Computed values

Sc3GaN in Pm-3m was studied in PET-OMAD-S (machine-learned potential), where its bulk modulus B0 equals 114 GPa. Within r²SCAN+D3(BJ), YBi3O2S4 in Cm (remark: doubtful: it includes the strain energy of another functional's geometry) is found to have a ΔH_mix relative to Bi2OS2 (Ibam) and Y2OS2 (Ibam) of 5.487 meV atom⁻¹.